According to PET-OMat-S (machine-learned potential), CHf7N6 [R-3m] (under biaxial strain of +2% in the (0001) plane) has a V/N of 12.1 Å³/atom. According to PBE, anticotunnite disodium sulfide has a relative total energy (Fm-3m phase taken as zero) of 39.87 meV atom⁻¹. At the PBE+D3 level, elpasolite (dipotassium sodium hexafluoroaluminate) (under biaxial strain of +1.5% in the (111) plane) shows an electron effective mass of 0.54 m0. According to LDA, O6P2W [Cmce] (remark: without LO-TO splitting) has a maximum zone-center phonon frequency (no LO-TO splitting) of 1044 cm-1. At the HSE06@PBE level, 9R-barium germanate [R-3m] shows a calculated smallest direct gap of 3.877 eV. At the PET-MAD-S 1.6 (machine-learned potential) level, P4TlY3 [Pm-3m] (remark: without LO-TO splitting) shows a maximum zone-center phonon frequency (no LO-TO splitting) of 258 cm-1. At the PBE level, AsGaInP [Pmn21] (+2% biaxial strain parallel to (001), zero out-of-plane strain) shows an elastic strain energy of 7.710 meV atom⁻¹ and a mean in-plane stress σ_∥ (positive = tensile) of 2.358 GPa. At the PBE0+D3(BJ) level, BaHfO6SrTi [Pmmm] (-1% strain applied along the [001] axis) shows a calculated bandgap of 4.68 eV. According to PBEsol, B2CdHfO6 [R-3] has a V/N of 10.8 Å³/atom. According to PBE, a 2D form of AsGeSe (uniaxial strain of +2% in the sheet plane, transverse to the shortest primitive vector, no Poisson relaxation) has an electron affinity χ of 3.99 eV. At the HSE06+D3(BJ) level, WO2 (tungsten dioxide) [P63/mmc] shows a calculated smallest direct gap of 2.272 eV. According to HSE06@PBE, K2Se3 [Cmc21] (-1% biaxial strain in the (010) plane) has a calculated bandgap of 1.31 eV. At the PBEsol level, As3BGa2 [P3m1] (under biaxial strain of +2% in the (0001) plane) (remark: doubtful: so small a gap may close between the k-points) shows a calculated bandgap of 0.03 eV. At the PBE+D3(BJ) level, Ga3InSe3Te [P3m1] (+3% strain along [11-20], no Poisson relaxation) shows an elastic strain energy of 5.196 meV atom⁻¹ and a uniaxial stress (tension positive) of 2.042 GPa. At the PET-OMat-S (machine-learned potential) level, AuAl2 (purple gold) [P-3m1] shows an E_form of -0.22 eV/atom. As measured, AuAl2 (Fm-3m) has a formation enthalpy of -30.2 kcal/mol (298 K). At the r2SCAN level, In4Al2As5Sb [Cm] shows a shortest center-to-vertex distance in the As coordination polyhedron of 2.440 Å and a maximum first-shell bond length around arsenic of 2.672 Å.